Computed values

compound & space group & system & method & result & measured \\
\hline
wurtzite CdS & P63mc & +2.4% biaxial strain in the (11-20) plane & DFT (PBEsol) & a 4.179 angstrom; unit-cell edge length c 6.882 angstrom; density 4.731 g/cm^3; average nearest-neighbor distance ⟨d$_{NN}$⟩ 2.540 angstrom; smallest first-neighbour distance of cadmium 2.540 angstrom; longest Cd–neighbour distance in the first coordination sphere 2.555 angstrom & unstrained CdS (P63mc): a = 5.83 Å, density = 4.82 g/cm³ (300 K) \\
Mn$_4$O$_3$S$_3$ & R32 & +1.5% isotropic strain within the (0001) plane & DFT (PBE) & a 5.578 angstrom; unit-cell edge length c 14.98 angstrom; density 4.490 g/cm^3; average nearest-neighbor distance ⟨d$_{NN}$⟩ 2.114 angstrom; smallest first-neighbour distance of manganese 2.023 angstrom; longest Mn–neighbour distance in the first coordination sphere 2.251 angstrom & - \\
AgInBi & Imm2 & - & r2SCAN meta-GGA & a 3.202 angstrom; b 4.366 angstrom; unit-cell edge length c 10.77 angstrom; density 9.517 g/cm^3; average nearest-neighbor distance ⟨d$_{NN}$⟩ 3.119 angstrom; smallest first-neighbour distance of bismuth 3.202 angstrom & - \\
MnFe$_2$ & C2/m & - & DFT (PBEsol) & a 7.718 angstrom; b 3.441 angstrom; unit-cell edge length c 2.450 angstrom; density 8.911 g/cm^3; average nearest-neighbor distance ⟨d$_{NN}$⟩ 2.416 angstrom; angle between the a and c axes of the conventional cell 107.3 deg & - \\
Mg$_2$ZnO$_3$ & C2/m & +1.5% isotropic strain within the (001) plane & DFT (PBE) & a 13.37 angstrom; b 3.076 angstrom; unit-cell edge length c 6.005 angstrom; density 4.480 g/cm^3; average nearest-neighbor distance ⟨d$_{NN}$⟩ 2.141 angstrom; smallest first-neighbour distance of oxygen 2.123 angstrom & - \\
TaVO$_5$ & I4mm & under 6 GPa pressure & DFT (PBEsol) & a 5.071 angstrom; unit-cell edge length c 8.901 angstrom; density 4.526 g/cm^3; average nearest-neighbor distance ⟨d$_{NN}$⟩ 1.777 angstrom; smallest first-neighbour distance of oxygen 1.724 angstrom; longest O–neighbour distance in the first coordination sphere 1.907 angstrom & - \\
RuNi & R$\bar{3}$m & - & DFT-LDA & a 2.570 angstrom; unit-cell edge length c 12.32 angstrom; density 11.29 g/cm^3; average nearest-neighbor distance ⟨d$_{NN}$⟩ 2.534 angstrom; smallest first-neighbour distance of nickel 2.534 angstrom; longest Ni–neighbour distance in the first coordination sphere 2.570 angstrom & - \\
Sc$_5$N$_4$P & I4/m & +2.25% isotropic strain within the (001) plane & DFT (PBE) & a 7.554 angstrom; unit-cell edge length c 4.708 angstrom; density 3.855 g/cm^3; average nearest-neighbor distance ⟨d$_{NN}$⟩ 2.234 angstrom; smallest first-neighbour distance of phosphorus 2.354 angstrom; longest P–neighbour distance in the first coordination sphere 2.566 angstrom & - \\